{"formula": "Sr3Ta2ZrO9", "sg": "P-3m1", "xc": "MACE-MPA-0 (machine-learned potential)", "formation enthalpy [eV per atom]": -3.13}
{"formula": "In2TeSe", "sg": "Fmmm", "case": "-0.75% biaxial strain in the (010) plane", "xc": "evGW0@r2SCAN", "calculated Eg^dir [eV]": 0.541}
{"formula": "B8P6SbAs", "sg": "#38", "xc": "r²SCAN", "conduction-band effective mass [m0]": 0.30}
{"formula": "CoPTe", "sg": "P213", "xc": "GGA-PBEsol", "stiffness matrix element C44 [GPa]": 82.60, "Poisson's ratio νH in the Hill approximation": 0.210, "polycrystalline longitudinal elastic wave velocity vl [km/s]": 6.065, "aggregate shear-wave velocity VS [km/s]": 3.675, "Debye characteristic temperature from elastic data [K]": 480.1}